Calculated properties

r²SCAN+rVV10 run on a-SiO2 surface at a coverage of 4.1 OH/nm², band of the Si-C stretch of CH2 bonded to C and Si (mixed with the skeletal bend at Si bonded to C, two Cl and O; one mode per cell) at the reacting site after the step O-H* + Si(nPr)Cl3 → O-Si(nPr)Cl2* + HCl, 1.5 nm² surface cell (remark: such values missed their lab check in r2SCAN+rVV10; one small patch, and a learned potential made the glass; the product may have lower forms) finished: ν̃_harm = 786 1/cm
HSE06 on r²SCAN geometries run on amorphous oxide with a metal composition of In:Ga:Zn = 2:1:1, O atom (bonded to 1 In, 1 Ga and 1 Zn at 1.86 to 2.10 Å), non-defective cell, melt-quench realization 3 (remark: such values missed their lab check; a learned potential made the glass) finished: ¹⁷O QCC (C_Q) = 5.32 MHz
r²SCAN-D4//ωB97X-D3(BJ) run on ion-pair production in the gas phase (e + SnF2Cl → SnFCl⁺ + F⁻ + e) (remark: not checked against measurements) finished: thermodynamic energy threshold E_thr at 0 K = 9.94 eV
B2GP-PLYP-D3(BJ)//ωB97X-D3(BJ) run on dissociative electron attachment to gas-phase RuO(OH) producing RuO⁻ and OH (remark: not checked against measurements; a ground state's spin is unsure; spin-contaminated) finished: thermodynamic energy threshold E_thr at 0 K = 2.67 eV
r²SCAN with HSE06 band edges run on orthorhombic ZrO2 (space group #29), nitrogen atom occupying an oxygen lattice site (N_O), occupying 4a, 3 Zr + 1 O coordination at an average 2.23 Å, most favourable growth limit (N at -1.03 eV, O at -4.11 eV relative to the elements) (remark: not checked against measurements) finished: defect formation energy with E_F halfway between the VBM and CBM = 1.66 eV
transition-state theory on HSE06-D3(BJ)//r²SCAN+rVV10 run on amorphous WO3 with an OH density of 4.1 nm⁻², as a model of native W oxide, reaction O-H* + Ru(EtCp)2 → O-Ru(EtCp)* + EtCpH (Ru(EtCp)2 = bis(ethylcyclopentadienyl)ruthenium) at a full inhibitor layer of trimethoxy(propyl)silane (bound by Si(nPr)(OMe)3 + H* → SiC5H13O2* + CH4O; 2.0 per nm²), less one molecule per cell,, 1.46 nm² slab cell, gas phase at 10 Pa (remark: not checked against measurements; from a constrained structure, not a true saddle; one patch of a glass that a learned potential made; with estimated vibrations) finished: Arrhenius activation energy of the reaction from the adsorbed state at 250 °C = 1.16 eV, common logarithm of the forward reaction rate coefficient (per second, from the adsorbed state) at 250 °C = 2.0, log10 of the fraction of impinging molecules that react at 250 °C = -8.0
ωB97M-V//ωB97X-D3(BJ) run on gas-phase dissociation GaMe2(NHtBu) → GaMe2 + NHtBu (remark: not checked against measurements) finished: bond dissociation energy at 0 K = 3.69 eV
rev-vdW-DF2//r²SCAN+rVV10 run on Cl-covered cubic TaN(100) at a coverage of 15.6 Cl atoms/nm², starting from the clean surface, 0.77 nm² supercell (remark: a rebuilt layer, which a real surface needn't reach; r2SCAN+rVV10's magnetism here may be an artefact; the slab may be too thin; the starting surface has a lower form) finished: work function = 6.00 eV, shift in work function (ΔΦ) caused by the surface modification = 2.49 eV
a collision-limit estimate on PBE0-D3(BJ) with Lindemann falloff run on the gas-phase reaction HCl → Cl + H (remark: not checked against measurements) finished: log10 of the upper limit to the rate constant in s⁻¹ at 300 °C in 100 Pa of N2 = -31.2
DFT-r2SCAN run on amorphous InGaZnO4 generated with a cooling rate of 3 K/ps, In atom (bonded to 6 O; 2.32 Å from the defect) at interstitial H (charge -1; as a hydroxyl; nearest metals In at 2.3 Å, Ga at 2.5 Å, In at 2.5 Å, Ga at 2.8 Å and Zn at 3.0 Å) (remark: such values missed their lab check, which had only other elements; a learned potential made the glass; metals trap two of the electrons, and in HSE06 such forms are almost never as stable as charge +1) finished: ¹¹⁵In nuclear quadrupole coupling constant (C_Q) = -160 MHz, EFG asymmetry parameter η = 0.23
PBEsol ΔSCF on r²SCAN+rVV10 geometries run on clean (0001) surface of ruthenium, surface Ru atom (bonded to 9 Ru, and to W of the adsorbate; 0.1 Å below the adsorbate-free surface's top heavy atom) beside intact adsorbed WCl5, coverage 0.99 × 10¹⁴ cm⁻² (remark: its lab check passed, but had no case like this; at best metastable, as a reacted form is lower) finished: ruthenium 3d5/2 electron binding energy below the Fermi level after calibration against a single experimental peak = 279.74 eV, XPS chemical shift of Ru 3d5/2 from the substrate component = -0.25 eV
LAK with a full core hole on r²SCAN geometries run on amorphous oxide with a metal composition of In:Ga:Zn = 2:1:2, O atom (neighbours Ga at 1.84 Å (which has 5 O), Ga at 1.85 Å (4 O), Zn at 2.12 Å (5 O), Zn at 2.29 Å (5 O)), melt-quench model no. 4, without defects, 1 eV smearing, energy calibration from the experimental ZnO peak position (remark: not checked against measurements; a learned potential made the glass) finished: O K-edge XANES peak height (absolute cross section, peak 1 of 2) = 1.29 Mb, O K-edge XAS peak cross-section (peak 2 of 2) = 1.00 Mb